{"compound": "ferroelectric orthorhombic HfO2", "system": "Ru_i", "method": "r2SCAN", "remark": "the spin is unsure; a lower state may be missing", "local magnetic moment on the Ru atom in charge state +5, within its PAW sphere [μB]": 1.84, "local magnetic moment on the Ru atom in charge state +4, within its PAW sphere [μB]": 1.38, "local magnetic moment on the Ru atom in charge state +3, within its PAW sphere [μB]": 0.75}
{"compound": "aqueous conversion of [La(HO2)(H2O)7]²⁺ (distorted capped square antiprismatic, singlet, ligand bound by 1 O and 1 OH, protonated at coordinated O) to [La(HO2)(H2O)5]²⁺ (capped trigonal prismatic, singlet, ligand bound by 1 O and 1 OH, protonated at coordinated O)", "system": "balanced by liquid water; ligand, in any protonation state: peroxide", "method": "LC-ωPBE-D3(BJ)/SMD//B3LYP-D4 with no outer waters", "remark": "not checked against measurements", "standard Gibbs energy difference (products − reactants) at 25 °C [kJ mol⁻¹]": -1.4}
{"compound": "amorphous In-Ga-Zn oxide (In:Ga:Zn = 4:1:1)", "system": "O atom (bonded to 3 In and 1 Ga at 1.89 to 2.40 Å), defect-free, quenched sample 4", "method": "r2SCAN with semicore states", "remark": "such values missed their lab check; a learned potential made the glass", "¹⁷O quadrupole coupling constant (C_Q) [MHz]": -1.73}
{"compound": "gaseous AlHF", "system": "name: fluorohydridoaluminium", "method": "ωB97M-V//ωB97X-D3(BJ)", "adiabatic ionisation energy [eV]": 7.63}